Calculated properties

ScAgSe$_{2}$ (#160)
functional: DFT-LDA
m$_{e}$*: 0.61 m_e